First-principles data

## C14H14Br2NbO4 in No. 15
DFT-HSE06 results
theoretical band gap: 2.1 eV

## C24H16N2 in No. 8
DFT-HSE06 results
theoretical band gap: 3.7 eV